First-principles data

1. tetragonal ZnSiSb2 (P4/mmm): r²SCAN avg. Fermi velocity vF 10.99 10⁵ m/s